Computed values

Crystal & Space group & Functional & Mn-3d N(EF) per eV per Mn atom & Al-3p N(EF) per eV per Al atom & Ge-4s N(EF) per eV per Ge atom & Ge-4p N(EF) per eV per Ge atom \\
\hline
MgMn2AlGe2 & P4mm & r²SCAN & 0.61 & 0.18 & 0.020 & 0.13 \\